Simulation summary

According to MS1, a (100) slab of MgZr₂Sn intermetallic (space group I4/mmm) (t_film = 6.5 Å) has a calculated E_g of 0.00 eV.

At the vdW-DF3-opt1 level, a (101) slab of Nb₄Ir₅Zn intermetallic (space group P4/mmm) (t_film = 8.5 Å) shows a work function of 4.46 eV.

At the r2SCAN level, trinickel carbide (Ni₃C) (space group R3̄c) shows a unit cell dimension a of 4.551 angstrom and a unit-cell edge length c of 12.82 angstrom. In experiments on it, a = 4.553, c = 12.92 Å (rhombohedral, hexagonal axes).

At the PBEsol level, Cu4GaTe5 (space group R3m) (remark: without LO-TO splitting) shows a highest optical phonon frequency at Γ of 237 cm-1.

According to PBEsol, titanium aluminum arsenide (Ti₆AlAs₂) (space group P6̄2m) has a C33 of 178.2 GPa, a C44 of 85.18 GPa and a Poisson's ratio from the Hill-averaged bulk and shear moduli of 0.280.

According to r2SCAN, a neutral Sr vacancy (VSr) (8-fold site) in Sr₅Si₂As (space group I4/mcm) (32-site supercell, all Δμ = 0 relative to the elemental phases) has an energy of formation of 1.27 eV.

At the mBJ level, Ru incorporated on the Te sublattice (RuTe) in tellurium(VI) oxide (TeO₃) (space group R3̄c) (site fraction 1/8) shows a total spin moment m_s of the cell of 2 μB and a largest single-site spin moment (m_max) of 1.256 μB.

According to r2SCAN+SOC, a (001) slab of Nb₄Ru intermetallic (space group C2/m) (t_film = 8.5 Å) has a work function of 3.70 eV.